Simulation summary

N on O's site in amorphous In-Ga-Zn oxide (In:Ga:Zn = 1:1:2), at an O site originally bonded to In at 2.04 Å, Zn at 2.07 Å, Zn at 2.10 Å, In at 2.17 Å
functional: DFT (r2SCAN)
remark: a learned potential made the glass; not checked against measurements, and a related check on crystals missed; one site in one model
(1+/1−) CTL above the VBM: 0.81 eV

InGaZnO₄ in P2/m, Hf–vacancy defect pair (HfIn–VO), ordered cations, In site: 6 O, ⟨d⟩ = 2.19 Å, O site: 1 Ga + 3 In, ⟨d⟩ = 2.15 Å, M = 0 μB (q = +3) and 1 μB (q = +2)
functional: DFT (r2SCAN)
remark: one charge is never the lowest (negative U); the pair isn't bound at some charges; this method missed its lab check
(3+/2+) CTL above the VBM: 1.67 eV
(3+/2+) CTL below the CBM: 0.12 eV

2H-MoSe2 in P63/mmc, B on Se's site
functional: hybrid DFT (HSE06)
(0/1−) CTL above the VBM: 0.23 eV
(0/1−) CTL below the CBM: 1.19 eV

HfO₂ in Pca2₁, K interstitial (Kᵢ)
functional: r²SCAN with HSE06 band edges + a polaron self-interaction correction
remark: the carriers may be the host's own; a lower state may be missing; the host's gap may be too narrow; the carriers probably lie mostly on the host's atoms
(1+/0) CTL above the VBM: 4.64 eV
(1+/0) CTL below the CBM: 1.44 eV

HfZrO₄ in Cmmm, W interstitial (Wᵢ)
functional: hybrid DFT (HSE06)
remark: a lower state may be missing; spin-orbit coupling matters here, and is left out; less sure for a partly filled d or f shell; the host's gap may be too narrow; this method missed its lab check
(2+/1+) CTL above the VBM: 3.78 eV
(2+/1+) CTL below the CBM: 1.54 eV
(1+/0) CTL above the VBM: 4.13 eV
(1+/0) CTL below the CBM: 1.18 eV
(0/2−) CTL above the VBM: 4.80 eV
(0/2−) CTL below the CBM: 0.52 eV

α-quartz SiO2 in P3221, Re on Si's site, net spin 2 μB at charge +1 and 1 μB at charge 0
functional: DD-r²SCAN
(1+/0) CTL above the VBM: 5.46 eV
(1+/0) CTL below the CBM: 5.12 eV

substitutional P on the S site in freestanding 1T-ZrS₂ monolayer
functional: rev-vdW-DF2
remark: a carrier spreads over the cell; one charge is never the lowest in HSE06 (negative U); such values missed their lab check
(1+/0) CTL above the VBM: 0.47 eV
(1+/0) CTL below the CBM: 0.67 eV
vacuum-aligned ε(+1/0): -6.13 eV
(0/1−) CTL above the VBM: 0.26 eV
(0/1−) CTL below the CBM: 0.88 eV
vacuum-aligned ε(0/-1): -6.33 eV

alpha-Al₂O₃, Li-on-Al substitution (LiAl)
functional: DD-RSH-CAM
remark: the host's gap may be too wide
(2+/1+) CTL above the VBM: 0.87 eV
(2+/1+) CTL below the CBM: 9.11 eV
(1+/0) CTL above the VBM: 2.07 eV
(1+/0) CTL below the CBM: 7.91 eV
(0/1−) CTL above the VBM: 2.42 eV
(0/1−) CTL below the CBM: 7.56 eV

GaAs, Ba-on-Ga substitution (BaGa)
functional: DD-RSH-CAM
remark: not converged with the cell's size; spin-orbit coupling matters here, and is left out; this method missed its lab check
(1+/0) CTL above the VBM: 0.37 eV
(1+/0) CTL below the CBM: 1.21 eV

one additional Ga atom in an amorphous borosilicate network with four B atoms per 15 Si atoms, mean of per-cell minimum-energy sites
functional: HSE06 on r²SCAN geometries
remark: not checked against measurements; the glass is a bond-switching model
(3+/1+) CTL above the VBM: 0.69 eV
(1+/0) CTL above the VBM: 5.52 eV

interstitial O in amorphous In-Ga oxide (In:Ga = 3:1), at a site where it rests at charge 0 as a peroxide ion, with O bonded to Ga at 2.07 Å, In at 2.25 Å, In at 2.61 Å, and O bonded to In at 2.05 Å, In at 2.19 Å
functional: hybrid DFT (HSE06)
remark: a learned potential made the glass; not checked against measurements, and a related check on crystals missed; one site in one model
(0/2−) CTL above the VBM: 1.76 eV

single-atom Au adsorbate on free-standing puckered SnSe monolayer
functional: r²SCAN+rVV10
remark: one charge is never the lowest in HSE06 (negative U); such values missed their lab check
(1+/0) CTL above the VBM: 0.89 eV
(1+/0) CTL below the CBM: 0.50 eV
vacuum-aligned ε(+1/0): -3.76 eV
(0/1−) CTL above the VBM: 0.71 eV
(0/1−) CTL below the CBM: 0.68 eV
vacuum-aligned ε(0/-1): -3.94 eV

GaN, Pb-on-Ga substitution (PbGa), net spin moment: 0 μB for charge +1, 1 μB for charge 0
functional: hybrid DFT (HSE06)
(1+/0) CTL above the VBM: 2.73 eV
(1+/0) CTL below the CBM: 0.48 eV

GaP, Si–H defect pair (Si_Ga–Hᵢ), charge-state-specific ground-state geometry
functional: DD-r²SCAN
remark: the pair may not be bound; not checked against measurements
(2+/0) CTL above the VBM: 0.58 eV
pressure dependence of the (+2/0) level above EV, d(ET − EV)/dP: -35 meV/GPa
pressure derivative of the (+2/0) level depth below the conduction-band minimum: 17 meV/GPa

ferroelectric LiTaO₃ in R3c, W interstitial (Wᵢ)
functional: DD-RSH-CAM
remark: a lower state may be missing; spin-orbit coupling matters here, and is left out; less sure for a partly filled d or f shell; the guest may have taken a host atom's site; this method missed its lab check
(5+/4+) CTL above the VBM: 4.04 eV
(5+/4+) CTL below the CBM: 2.58 eV
(4+/3+) CTL above the VBM: 4.54 eV
(4+/3+) CTL below the CBM: 2.08 eV
(3+/2+) CTL above the VBM: 5.13 eV
(3+/2+) CTL below the CBM: 1.49 eV

corundum-type Ga₂O₃, Zn interstitial (Znᵢ)
functional: DD-RSH-CAM + a hydrogenic model with r²SCAN's band mass
remark: a lower state may be missing; the host's gap may be too wide; this method missed its lab check
(2+/1+) CTL above the VBM: 5.83 eV
(2+/1+) CTL below the CBM: 0.07 eV
(1+/0) CTL above the VBM: 5.89 eV
(1+/0) CTL below the CBM: 0.02 eV

Nb_W defect in freestanding single-layer 2H-WSe₂ at +4% biaxial strain
functional: r²SCAN+rVV10
remark: such values missed their lab check
(1+/0) CTL above the VBM: -0.26 eV
(1+/0) CTL below the CBM: 1.38 eV
vacuum-aligned ε(+1/0): -5.67 eV
(0/1−) CTL above the VBM: 0.46 eV
(0/1−) CTL below the CBM: 0.66 eV
vacuum-aligned ε(0/-1): -4.95 eV

4H-SiC in P63mc, B on Si's site next to interstitial H, in its lowest form at each charge
functional: DD-r²SCAN
remark: not checked against measurements
(0/1−) CTL above the VBM: 3.20 eV
pressure dependence of the (0/-1) level above EV, d(ET − EV)/dP: 6 meV/GPa
pressure derivative of the (0/-1) level depth below the conduction-band minimum: -3 meV/GPa

amorphous indium zinc oxide (5:1 In:Zn) with one O replaced by N, mean across sites
functional: hybrid DFT (HSE06)
remark: a learned potential made the glass; not checked against measurements, and a related check on crystals missed
(1+/1−) CTL above the VBM: 1.77 eV

antimony ad-atom on a single freestanding sheet of 2H-phase WS₂
functional: hybrid DFT (HSE06)
remark: such values missed their lab check
(1+/0) CTL above the VBM: 0.53 eV
(1+/0) CTL below the CBM: 1.83 eV
vacuum-aligned ε(+1/0): -5.58 eV

wurtzite AlN in P63mc, interstitial N, in its lowest form at each charge
functional: hybrid DFT (HSE06)
remark: not checked against measurements
(0/1−) CTL above the VBM: 2.69 eV
pressure dependence of the (0/-1) level above EV, d(ET − EV)/dP: -5 meV/GPa
pressure derivative of the (0/-1) level depth below the conduction-band minimum: 49 meV/GPa

one N atom replacing one O atom in amorphous In-Ga-Zn oxide (In:Ga:Zn atomic ratio 3:2:1), on O site, pre-defect bond distances 1.97 Å to Ga and 2.12/2.19/2.22 Å to In
functional: DFT (r2SCAN)
remark: a learned potential made the glass; not checked against measurements, and a related check on crystals missed; one site in one model
(1+/1−) CTL above the VBM: 0.66 eV

Ge, substitutional In atom (InGe)
functional: DD-RSH-CAM
remark: an unsure finite-size correction; spin-orbit coupling matters here, and is left out; may be too deep; this method missed its lab check
(0/1−) CTL above the VBM: 0.12 eV
(0/1−) CTL below the CBM: 0.59 eV
expt.: Ge (Fd-3m): defect level above the valence band 0.01 eV (for In, acceptor, ionization energy), defect level above the valence band 0.011 eV (for In, acceptor, substitutional)

rhombohedral Sb₂Te₃ in R3̄m, Ru-on-Sb substitution (RuSb)
functional: HSE06 + a hydrogenic model with r²SCAN's band mass
remark: an unsure finite-size correction; spin-orbit coupling matters here, and is left out; less sure for a partly filled d or f shell; this method missed its lab check
(0/1−) CTL above the VBM: 0.00 eV
(0/1−) CTL below the CBM: 0.43 eV